Computed values

Crystal, Symmetry, Theory, Remark, ΔE_mix vs. Cm Sn₃Ge₃Se₄Te₂ and Cm Sn₃Ge₃S₄Te₂ [meV atom⁻¹]
Sn₃Ge₃Se₃STe₂, Cm, HSE, doubtful: it includes the strain energy of another functional's geometry, -5.749